First-principles data

We ran LAK on r²SCAN geometries on an O atom (bonded to 1 Ga and 3 Zn; 3.29 Å from the defect) at interstitial H (charge -1; as H on metal; nearest metals Zn at 1.7 Å, In at 1.9 Å, Zn at 2.7 Å, In at 2.9 Å and Ga at 3.3 Å) in non-crystalline InGaZnO4 (remark: such values missed their lab check; a learned potential made the glass; usually not the lowest form at this charge; includes a lasting rearrangement of the glass) and found that its ¹⁷O quadrupolar coupling constant C_Q is -3.43 MHz. When an O atom (bonded to 4 In at 2.10 to 2.18 Å) in amorphous In-Zn-O with In:Zn = 1:1 (pristine, quenched model 2) is calculated with LAK on r²SCAN geometries (remark: such values missed their lab check; a learned potential made the glass; the sign means little, as η is near 1), the ¹⁷O quadrupolar coupling constant C_Q is 1.45 MHz.